EAM (force field) run on PtAg3Cu4 (Cm) finished: volume = 14.3 Å^3/atom
DFT (PBEsol) run on collapsed tetragonal CaFe2As2 (I4/mmm) finished: volume = 15.9 Å^3/atom
DFT (PBEsol) run on Ca4SeO3 (Pm-3m) finished: volume = 17.1 Å^3/atom
DFT (PBEsol) run on Pr2SnGe2 (P4/mbm) finished: volume = 23.7 Å^3/atom